CdS (P42/mnm), (101)-oriented surface, 10.7-Å-thick slab | LDA | electron affinity: 4.7 eV [experimental value: CdS (P63mc): electron affinity 4.5 eV (n-type)]
PtPd2Cu (Cmcm), (010)-oriented surface, 7.7-Å-thick slab | HSE12s | computed band gap: 0.0 eV